Calculated properties

At the HSE06 level, orthorhombic Li2CrN2 (space group Ibam) shows a computed direct band gap of 1.71 eV.
According to HSE06, tetragonal Cs2SbCl6 (space group P4/mmm) has a computed band-gap energy of 0.0 eV.
At the r2SCAN level, tetragonal Ag4IrO4 (space group I4/m) shows an atomic volume of 14 Å³/atom.
According to r2SCAN, NiFe2CrO6 (space group R3) has a ρ of 5.47 g/cm³, an energy relative to the most stable decomposition products of 57 meV atom⁻¹, a cohesive energy of the solid of 5.16 eV atom⁻¹ and a DOS(EF) of 0.33 per eV per atom.
At the r2SCAN+rVV10 level, triclinic RbK2As7 (space group P-1) shows an atomic volume of 32 Å³/atom.
At the r2SCAN+U level, UV2O6 (space group P-1) shows an atomic volume of 12 Å³/atom.
At the r2SCAN level, LuGaO3 (space group P63/mmc) shows a formation energy from the elements of -3.0 eV atom⁻¹.
According to r2SCAN, tetragonal Mn6PtGa (space group P4/mmm) has a computed band-gap energy of 0.0 eV.
At the r2SCAN level, rhombohedral TmFe2O4 (space group R-3m) (remark: 4f levels left out) shows a computed band-gap energy of 0.0 eV.
According to r2SCAN, trigonal K2Lu2MnO5 (space group P3m1) has a net spin moment of 0.0 μB/atom.
At the HSE06 level, tetragonal Rb2LiLuSb2 (space group P-4m2) shows a computed direct band gap of 2.31 eV.
At the r2SCAN+rVV10 level, monoclinic (Se2S6)(I2) (space group C2/c) shows an atomic volume of 31 Å³/atom.
According to r2SCAN, orthorhombic CrThSe3 (space group Pnma) has a ρ of 7.26 g/cm³, an energy relative to the most stable decomposition products of 3 meV atom⁻¹ and a cohesive energy of the solid of 4.92 eV atom⁻¹.
At the r2SCAN level, orthorhombic Pd2CuSn (space group Pmmn) shows an atomic volume of 15 Å³/atom.
At the r2SCAN+rVV10 level, tetragonal AgBe2AlTe4 (space group I-4) shows a net spin moment of 0.0 μB/atom.
At the r2SCAN level, cubic Cs2RbPbF6 (space group Fm-3m) shows a net spin moment of 0.0 μB/atom.